When chromium diffusion along the Σ5 (310)[001] symmetric tilt grain boundary in fcc gold is calculated with GGA-PBEsol (remark: the same calculation in r2SCAN missed its lab check), the Q along [1-30] (formation + migration) is 1.25 eV.

When the reaction GeH4(g) → GeH3* + H* (dissociative adsorption) at neighbouring atoms of two dimers in one row (bare Si and bare Si) on otherwise H-terminated Si(001)-(2×1) (surface supercell of 2.36 nm²) is calculated with r²SCAN+rVV10 (remark: not checked against measurements), the E_ads before reaction (negative = bound) is -0.15 eV and the E_rxn (product vs. separated reactants) is -2.61 eV.

When a slab model of the monoclinic ZrO2 (111) surface (P21/c, free-standing, 5 cation layers) (5 H2O adsorbed on each surface per 49 Å² cell) is calculated with LDA on r²SCAN+rVV10 geometries (remark: not checked against measurements; some molecules are loosely bound and turn easily; sensitive to the arrangement of H), the abs. face-to-face vacuum-level offset is 0.01 eV.

When a surface Ru atom (bonded to 6 Al and 4 Ru, and to 2 C of the adsorbate; 0.1 Å above the adsorbate-free surface's top heavy atom; one of 2 alike) beside intact adsorbed pyrrole on bare, unpassivated (110) RuAl (adsorption density 1.00 nm⁻²) is calculated with RPBE ΔSCF on r²SCAN+rVV10 geometries (remark: its lab check passed, but had no case like this; its calibration, in a metal, may not carry over), the Ru 3d5/2 core-electron binding energy (CEBE) from EF on a scale anchored to one measured line is 278.96 eV.

When CeO2 (Fm-3m, cubic) (fluorite structure, uniaxial tension along [111], all other stress components relaxed) is calculated with r²SCAN, the [1-10] lateral strain at a longitudinal tensile strain of 1% is -0.4 %, the [1-10] lateral strain at a longitudinal tensile strain of 2.5% is -0.9 %, the [1-10] lateral strain at a longitudinal tensile strain of 5% is -1.6 %, the [1-10] lateral strain at a longitudinal tensile strain of 7.5% is -2.3 %, the [1-10] lateral strain at a longitudinal tensile strain of 10% is -2.8 % and the [1-10] lateral strain at a longitudinal tensile strain of 12.5% is -3.3 %.

When the substitution step from [Zr(C3H2O4)(OH)2(H2O)3] + C3H4O4 to [Zr(C3H2O4)2(H2O)4] + H2O in water (ligand, in any protonation state: malonate) is calculated with PBE0-D3(BJ)/SMD//B3LYP-D4 with no outer waters (remark: not checked against measurements, and ωB97M-V/SMD's mean absolute error on binding constants is 8.1 log units), the log10 equilibrium constant (25 °C) is 4.6.

We ran rev-vdW-DF2 on r²SCAN+rVV10 geometries on O2/graphene (one molecule, free-standing sheet, one C6 ring missing, 6 rim C replaced by N) (remark: r2SCAN+rVV10 missed its lab check on the few such cases measured; one such state, which may not be the lowest) and found that its energy relative to the free gas (dissociated and chemisorbed) is -0.173 eV.

We ran r²SCAN on Mg-doped wurtzite ZnO with Mg on 8.33% of cation sites (no applied stress, one quasirandom Zn44Mg4O48 supercell, single-domain homogeneous reversal by way of the h-BN-type structure) (remark: the same calculation in r2SCAN+rVV10 missed its lab check; real films switch at far lower fields) and found that its intrinsic Ec from the steepest slope of the path (forward) is 17.6 MV/cm and its intrinsic Ec from the steepest slope of the path (backward) is 17.5 MV/cm.

We ran PBEsol ΔSCF on HSE06 geometries on a C atom (bonded to 1 H at 1.10 Å and 3 Si at 1.83 to 1.86 Å; 0.8 Å into the 4H-SiC from the interface) in a stack of heterostructure of SiO2 on 4H-SiC with (11-20) substrate orientation (remark: atoms' shifts narrowly missed their lab check; one small model of the interface) and found that its C 1s chemical shift from the average binding energy in the bulk-like region of the 4H-SiC is -0.02 eV, its C 1s binding energy shift due to initial-state effects, relative to the average inside the 4H-SiC is -0.53 eV and its C 1s final-state shift vs. the mean BE inside the 4H-SiC is 0.51 eV.

When C-doped InP (F-43m, 3.1×10²⁰ cm⁻³, 1.56% of P sites substituted) (neutral dopants in a periodic supercell, lattice constants fixed at the undoped r2SCAN+rVV10 values, without SOC) is calculated with LAK on r²SCAN geometries (remark: the same calculation in HSE06 missed its lab check), the calculated Δ(EC − EV) of the pristine host with the same density p of jellium-compensated holes is 0.005 eV, the upward shift of the absorption onset energy (pristine host, same hole density, uniform neutralising background) is 0.213 eV, the hole effective mass from the plasma frequency (undoped host in jellium, same p) is 0.539 m0 and the unscreened plasma energy of the undoped host at the same hole concentration with a jellium background is 0.886 eV.

When adsorbed Co(CO)4 on Si-terminated CoSi2(111) is calculated with rev-vdW-DF2 (remark: this method missed its lab check), the adsorbate binding energy (negative = attractive) is -1.89 eV and the formation energy w.r.t. Co(s) + CH4(g) + H2O(g) + H2(g) is 6.75 eV.

We ran RPBE on nitrogen interstitial impurity at the Σ3 (111)[1-10] symmetric tilt grain boundary of CsCl-type NiAl (0.57 nm² per solute atom) (remark: not checked against measurements) and found that its segregation energy for the energetically preferred site, interstitial solute in bulk NiAl as reference (negative = stable segregation) is -1.08 eV.

When Pt on Zn's site in wurtzite ZnO (P63mc) is calculated with r²SCAN, the minimum Pt–O interatomic distance in charge state +3 is 1.94 Å, the off-center distance of the Pt dopant, charge state +3 is 0.35 Å, the minimum Pt–O interatomic distance in charge state 0 is 2.04 Å, the off-center distance of the Pt dopant, charge state 0 is 0.54 Å, the minimum Pt–O interatomic distance in charge state -1 is 2.05 Å and the off-center distance of the Pt dopant, charge state -1 is 0.82 Å.

When an O atom (bonded to 2 In and 2 Ga at 1.90 to 2.41 Å) in amorphous In-Ga-Zn oxide (In:Ga:Zn = 3:2:1) (defect-free, quenched sample 1) is calculated with HSE06 on r²SCAN geometries (remark: such values missed their lab check; a learned potential made the glass), the electric quadrupole coupling constant C_Q of the O-17 nucleus is 3.69 MHz.

When an intermediate complex in the ligand exchange In(CH3)3 + Al(C2H5)3 → In(C2H5)(CH3)2 + Al(C2H5)2(CH3) in the gas phase (S = 0, new bonds formed and old bonds not yet broken) is calculated with ωB97X-D3(BJ), the In-C internuclear distance for the bond broken in going from reactants to products is 2.38 Å, the Mayer bond order of the In–C bond broken in the reaction is 0.43, the Al-C internuclear distance for the bond broken in going from reactants to products is 2.16 Å, the Mayer bond order of the Al–C bond broken in the reaction is 0.64, the r(In–C) for the bond made in the reaction is 2.38 Å and the Mayer bond order (MBO) of the In–C bond created during the reaction is 0.38.

When the V(Al) defect in Os2Al3 (I4/mmm, tetragonal) is calculated with r²SCAN (remark: not checked against measurements; uses lower magnetic states in which it wasn't relaxed), the migration volume in the basal plane is 0.1 Å3, the Vineyard attempt frequency in the basal plane is 11 THz and the unstable-mode frequency (magnitude) at the saddle point for a jump in the ab plane is 4.8 THz.

We ran RPBE on PBEsol geometries on the Al vacancy at the 1/2⟨110⟩ edge dislocation in Al (Fm-3m) (Burgers vector 1/2⟨110⟩, line along ⟨112⟩, glide plane (111), one defect per 9.8 Å of line) (remark: the same calculation in r2SCAN missed its lab check) and found that its binding energy to the dislocation (positive = attractive) is 0.20 eV.

We ran HSE on the Ca(In) defect in c-In2O3 (most stable configuration of each charge state) (remark: not checked against measurements) and found that its change in charged-state formation energy at EF = VBM, q = -1, hydrostatic ΔV/V = -1.5% is 91 meV, its change in charged-state formation energy at EF = VBM, q = -1, hydrostatic ΔV/V = +1.5% is -91 meV, its formation energy relative to the unstrained crystal at -2% biaxial strain in the (001) plane, most stable orientation, defect charge -1, Fermi energy at the valence band edge is 77 meV, its formation energy relative to the unstrained crystal at +2% biaxial strain in the (001) plane, most stable orientation, defect charge -1, Fermi energy at the valence band edge is -166 meV, its change in defect formation energy at -1% strain under uniaxial stress along [110] for charge state -1, most favorable orientation, Fermi level at the VBM is 10 meV and its change in defect formation energy at +1% strain under uniaxial stress along [110] for charge state -1, most favorable orientation, Fermi level at the VBM is -31 meV.

When gaseous CuCp(CNMe) (name: (cyclopentadienyl)(methyl isocyanide)copper) is calculated with ωB97M-V//ωB97X-D3(BJ) (remark: not checked against measurements; the ion is at best metastable), the E(neutral) − E(anion) at the anion's equilibrium geometry is 1.06 eV.

We ran rev-vdW-DF2 with HSE06 band edges on B on In's site in zinc-blende InSb (F-43m) (with the pure elements as reservoirs) (remark: an unsure finite-size correction; not checked against measurements) and found that its midgap formation energy is 1.76 eV and its energetically most favorable charge state, Fermi level halfway between VBM and CBM is 0.00 e.

When a molecule of C5H2F6O2 in an aqueous environment (singlet, closed by a hydrogen bond from an acidic OH to another of its oxygens, protonated at carbonyl O; ligand, in any protonation state: hexafluoroacetylacetonate) is calculated with ωB97M-V/SMD//B3LYP-D4 with 12 explicit outer waters, the avg. total IAO charge on outer H₂O is -0.04 e.

We ran r²SCAN on MoP (P-6m2, hexagonal) (WC structure, under uniaxial tensile stress along [2-1-10]) and found that its true stress in tension at 15% strain is 25.0 GPa, its true stress in tension at 17.5% strain is 24.9 GPa, its true stress in tension at 20% strain is 24.7 GPa, its true stress in tension at 22.5% strain is 24.6 GPa and its true stress in tension at 25% strain is 22.2 GPa.

When SiH4 adsorbed on bare Si0.5Ge0.5(100) in the p(2×2) buckled-dimer reconstruction (supercell area of 1.22 nm²) is calculated with r²SCAN+rVV10 (remark: not checked against measurements; one random arrangement of the alloy), the molecular adsorption energy (negative if bound) is -0.44 eV.

We ran a collision-limit estimate on CCSD(T)//PBE0-D3(BJ) on the gas-phase reaction BCl(NH2)2 → B(NH2)2 + Cl (remark: not checked against measurements) and found that its common logarithm of an upper bound on the high-pressure-limit rate constant in s⁻¹ at 200 °C is -39.4, its common logarithm of an upper bound on the high-pressure-limit rate constant in s⁻¹ at 300 °C is -29.6 and its common logarithm of an upper bound on the high-pressure-limit rate constant in s⁻¹ at 400 °C is -22.6.